[PBE] VHfSe4, isolated sheet, uniaxial ε = +0.5% along the shortest lattice translation: electronic density of states near the Fermi level (within about 0.2 eV) = 0.400 states/eV per atom, spin polarisation in the vicinity of the Fermi level = 76.06 %, maximum spin magnetic moment on a single atom = 1.525 μB
[PBEsol] Pt3Co2Si10 (No. 139): V/N = 14.4 Å³ per atom
[SevenNet-l3i5 (machine-learned potential)] L12 Ni3Mn, biaxial ε∥ = -2.25%, (001) plane: energy relative to the unstrained structure = 7.390 meV/atom, mean in-plane stress (negative in compression) = -4.850 GPa
[PBE] TaScBa2O6 (No. 38): lattice constant a = 8.393 Å, unit-cell parameter b = 5.877 Å, length of lattice vector c = 5.888 Å, density = 6.822 g/cc, average nearest-neighbor distance ⟨dNN⟩ = 2.166 Å, shortest O nearest-neighbour distance = 1.958 Å
[r2SCAN] TiWSSe3 (No. 156) (remark: doubtful: it includes the strain energy of another functional's geometry): E_form = -0.93 eV/atom
[PBE] BiAs (bismuth arsenide) (No. 160) (remark: without LO-TO splitting): top zone-centre optical mode = 152 1/cm
[vdW-DF-cx] GaBNSb (No. 187) (remark: doubtful): electronic density of states near the Fermi level (within about 0.2 eV) = 0.043 states/eV per atom
[PET-OMAD-S (machine-learned potential)] SiGe11 (No. 156): E_form = 0.01 eV/atom
[PW91] NiZrGeSi (No. 6): calculated bandgap energy = 0.00 eV
[PBE] BiPtRhCd (No. 216): electronic density of states near the Fermi level (within about 0.2 eV) = 0.899 states/eV per atom, mean magnitude of the group velocity on the Fermi surface = 3.478 10⁵ m/s
[revPBE] CuO (cupric oxide), isolated sheet: electronic density of states near the Fermi level (within about 0.2 eV) = 0.439 states/eV per atom
[MACE-MPA-0 (machine-learned potential)] ordered Na0.5Li0.5BO2 (No. 5): V/N = 8.2 Å³ per atom